Calculations on Li₂BeSiS₄ (space group I4̄) with r²SCAN yield a square root of the c-axis mean-square displacement (MSD) of Li at 298 K of 0.154 Å, an rms thermal displacement of Li atoms normal to the c axis at 298 K of 0.127 Å, a square root of the c-axis mean-square displacement (MSD) of Be at 298 K of 0.102 Å, an rms thermal displacement of Be atoms normal to the c axis at 298 K of 0.102 Å, a square root of the c-axis mean-square displacement (MSD) of Si at 298 K of 0.085 Å and an rms thermal displacement of Si atoms normal to the c axis at 298 K of 0.085 Å.
Calculations on YGeF₇ (space group P2₁) with r²SCAN yield a root mean square displacement (RMSD) of F along the crystallographic a axis at 298 K of 0.124 Å, an RMS atomic displacement (F, b axis, 298 K) of 0.127 Å and a square root of the c-axis mean-square displacement (MSD) of F at 298 K of 0.104 Å.
Calculations on perovskite dysprosium cobaltite with r2SCAN+U yield a root mean square displacement (RMSD) of Dy along the crystallographic a axis at 298 K of 0.058 Å, an RMS atomic displacement (Dy, b axis, 298 K) of 0.059 Å, a square root of the c-axis mean-square displacement (MSD) of Dy at 298 K of 0.062 Å, a root mean square displacement (RMSD) of Co along the crystallographic a axis at 298 K of 0.050 Å, an RMS atomic displacement (Co, b axis, 298 K) of 0.049 Å and a square root of the c-axis mean-square displacement (MSD) of Co at 298 K of 0.051 Å.
Calculations on Ba3MgSi2 (space group Ibam) with r²SCAN yield a root mean square displacement (RMSD) of Si along the crystallographic a axis at 298 K of 0.115 Å, an RMS atomic displacement (Si, b axis, 298 K) of 0.123 Å and a square root of the c-axis mean-square displacement (MSD) of Si at 298 K of 0.122 Å.
Calculations on ScRhSi₂ (space group Pnma) with r²SCAN yield a root mean square displacement (RMSD) of Sc along the crystallographic a axis at 298 K of 0.075 Å, an RMS atomic displacement (Sc, b axis, 298 K) of 0.071 Å, a square root of the c-axis mean-square displacement (MSD) of Sc at 298 K of 0.064 Å, a root mean square displacement (RMSD) of Rh along the crystallographic a axis at 298 K of 0.058 Å, an RMS atomic displacement (Rh, b axis, 298 K) of 0.062 Å and a square root of the c-axis mean-square displacement (MSD) of Rh at 298 K of 0.059 Å.
With r²SCAN, we obtain for indium antimonate (space group Cmmm) a root mean square displacement (RMSD) of In along the crystallographic a axis at 298 K of 0.064 Å, an RMS atomic displacement (In, b axis, 298 K) of 0.070 Å, a square root of the c-axis mean-square displacement (MSD) of In at 298 K of 0.052 Å, a root mean square displacement (RMSD) of Sb along the crystallographic a axis at 298 K of 0.050 Å, an RMS atomic displacement (Sb, b axis, 298 K) of 0.064 Å and a square root of the c-axis mean-square displacement (MSD) of Sb at 298 K of 0.048 Å.
With r²SCAN, we obtain for LiBiF4 (space group I41/a) a square root of the c-axis mean-square displacement (MSD) of Li at 298 K of 0.142 Å, an rms thermal displacement of Li atoms normal to the c axis at 298 K of 0.112 Å, a square root of the c-axis mean-square displacement (MSD) of Bi at 298 K of 0.099 Å, an rms thermal displacement of Bi atoms normal to the c axis at 298 K of 0.093 Å, a square root of the c-axis mean-square displacement (MSD) of F at 298 K of 0.135 Å and an rms thermal displacement of F atoms normal to the c axis at 298 K of 0.126 Å.
With r²SCAN, we obtain for AgTiTeO₆ (space group C2/c) a root mean square displacement (RMSD) of Ag along the crystallographic a axis at 298 K of 0.080 Å, an RMS atomic displacement (Ag, b axis, 298 K) of 0.095 Å, a square root of the c-axis mean-square displacement (MSD) of Ag at 298 K of 0.082 Å, a root mean square displacement (RMSD) of Ti along the crystallographic a axis at 298 K of 0.072 Å, an RMS atomic displacement (Ti, b axis, 298 K) of 0.073 Å and a square root of the c-axis mean-square displacement (MSD) of Ti at 298 K of 0.102 Å.